Calculated properties

* bixbyite In2O3 (space group Ia-3), C on O's site, charge -1, 1 unpaired electron: r2SCAN meta-GGA separation between carbon and its 4th closest neighboring indium atom 2.37 Å, C–In stretching force constant for the 4th nearest In atom 2.1 eV/Å²
* quartz (silica) (space group P3221), pair made of a tin-for-silicon substitution and a vacancy on the silicon sublattice, in the q = 0 charge state: r2SCAN meta-GGA (remark: such values missed their lab check) initial-state Si 2p core-level binding energy shift relative to the pristine crystal for an atom 3.6 Å from the defect center 0.53 eV, initial-state Si 2p core-level binding energy shift relative to the pristine crystal for an atom 3.9 Å from the defect center -0.39 eV, initial-state O 1s core-level binding energy shift relative to the pristine crystal for an atom 3.9 Å from the defect center 0.33 eV, initial-state Si 2p core-level binding energy shift relative to the pristine crystal for an atom 4.5 Å from the defect center -0.45 eV, initial-state O 1s core-level binding energy shift relative to the pristine crystal for an atom 4.5 Å from the defect center 0.39 eV
* pristine Cu(111), RuO4 adsorbed on a full inhibitor layer of 1-hexyne (bound by BuCCH → C6H9* + ½ H2; 6.1 per nm²), 1.48 nm² supercell: transition-state theory on r2SCAN+rVV10 (remark: not checked against measurements; each molecule is taken to wait as the bound ion; it binds more strongly between the inhibitors; the adsorbed precursor is ionized, so this holds only at about one per cell; with estimated vibrations) Arrhenius E_des for intact molecular desorption at 250 °C 0.98 eV, log10 of the pre-exponential for desorption of the adsorbed molecule without reaction, in s⁻¹, at 250 °C 15.4, log10(k_des/s⁻¹) for molecular desorption at 150 °C 3.7, log10(k_des/s⁻¹) for molecular desorption at 250 °C 6.0, log10(k_des/s⁻¹) for molecular desorption at 350 °C 7.5
* reactant complex for WCl5 + SiF(OH)(OSiH3)2 → W(OSiF(OSiH3)2)Cl4 + HCl in the gas phase, doublet; second reactant: a molecular model of a silanol beside a fluoride; surface modeled: silica: ωB97M-V//ωB97X-D3(BJ) (remark: not checked against measurements; strong spin-orbit coupling is left out) enthalpy relative to the separated reactants at 298 K -80.4 kJ/mol
* gas-phase ion-pair formation e⁻ + CpH → Cp⁺ + H⁻ + e⁻, parent molecule: cyclopentadiene: PBE0-D3(BJ)//ωB97X-D3(BJ) (remark: not checked against measurements) minimum energy thermochemically required for the reaction at 0 K 10.98 eV
* polar Pca2₁ phase of Hf0.5Zr0.5O2 with 6.25 cat.% Ti, coherently strained (111) film, -2% biaxial, disorder represented by one Hf15Zr15Ti2O64 quasirandom cell, single ferroelectric domain, 1-axis long, 3-axis parallel to the fluorite-referenced polarization: DFT (PBEsol) (remark: not checked against measurements) elastic modulus C44 87 GPa, elastic modulus C55 95 GPa, elastic modulus C66 134 GPa
* amorphous InGaZnO4 bearing 6.9 OH groups per square nanometer, C atom (bonded to 3 H and Al; C-Al 1.97 Å) of intact adsorbed AlMe3, 0.86 nm⁻² coverage: HSE06 ΔSCF on r2SCAN+rVV10 geometries (remark: its lab check passed, but had no case like this; one small patch, and a learned potential made the glass; the surface is metastable, as it has a lower form; at best metastable, as a reacted form is lower) C 1s binding energy (referenced to the vacuum level of the adsorbate-free surface, calibrated to one measured line) 287.74 eV
* hydroxylated α-Al2O3(0001) surface with 15.3 bridging OH groups per nm², C atom (bonded to 3 H and O; one of 4 alike) of intact adsorbed Sn(OMe)4, 0.73 nm⁻² coverage: PBEsol ΔSCF on r2SCAN+rVV10 geometries (remark: not checked against measurements) core-level C 1s binding-energy shift (relative to C bonded to 3 H and O in gaseous Sn(OMe)4) -1.53 eV
* Zr (space group P63/mmc), dissolved Co: RPBE on r2SCAN geometries (remark: the same calculation in r2SCAN missed its lab check on differences between solutes; this route is in doubt) equilibrium activation enthalpy of vacancy-assisted diffusion, with its most stable site as the zero of energy 2.73 eV
* the reaction TaBr5(g) + 9/2 SiH3N(CH3)2(g) → TaSi2(s) + 9/2 CH3NCH2(g) + 5/2 SiBr2(g) + 9 H2(g): ωB97M(2) with measured sublimation enthalpies and rev-vdW-DF2's formation energy of the solid (remark: the same calculation in ωB97M-V missed its lab check) enthalpy of reaction at 298 K 8.26 eV
* W at a Σ17(530)[001] STGB of bcc Mo, on a Mo site at a distance of 2.6 Å from the grain boundary plane, 1 solute atom per 0.87 nm² of boundary: r2SCAN meta-GGA (remark: this method missed its lab check) segregation energy ΔE_seg from a bulk Mo substitutional site (negative if bound) 0.07 eV
* subsurface oxygen occupying an interstitial position in Al-terminated Al3Ta(110), 1.4 O atoms/nm², lowest-energy site 2.15–4.3 Å below the surface: rev-vdW-DF2 maximum atomic displacement d_max in the host 0.21 Å, deformation energy E_def of the host lattice 0.54 eV
* gas-phase reaction SiH2(PH3) → SiH2 + PH3: CCSD(T)//PBE0-D3(BJ) (remark: not checked against measurements) bond dissociation enthalpy at 298 K 93.9 kJ/mol
* silicon (100)-(2×1) with a single fluorine on each dimer atom, etch step (*Si)SiF3 → *SiF + SiF2(g) (SiF2 leaving; once the site has reacted with 2 F2), 1.18 nm² surface cell: r2SCAN+rVV10 ΔE_ZPE for the activation barrier -0.04 eV, zero-point energy correction to the reaction energy, products separated -0.09 eV
* AlH(CH3)2Cl* on Al-terminated RuAl(100): rev-vdW-DF2 minimum Al-Al bond length between adsorbate and surface 2.62 Å, nearest surface Ru distance from adsorbate Al 2.70 Å, nearest surface Al distance from adsorbate C 2.51 Å, nearest surface Al distance from adsorbate Cl 2.28 Å, nearest surface Al distance from adsorbate H 1.70 Å, largest Al-C bond length inside the adsorbate 2.06 Å
* bare W(110), (dimethylamino)dimethyl(octyl)silane adsorbed, 1.48 nm² cell: transition-state theory on rev-vdW-DF2//r2SCAN+rVV10 (remark: this method missed its lab check on desorption; crowded by its periodic images) Arrhenius E_des for intact molecular desorption at 250 °C 1.94 eV, log10(k_des/s⁻¹) for molecular desorption at 150 °C -1.6, log10(k_des/s⁻¹) for molecular desorption at 250 °C 2.8, log10(k_des/s⁻¹) for molecular desorption at 350 °C 5.8, log10(k_des/s⁻¹) for molecular desorption at 450 °C 8.0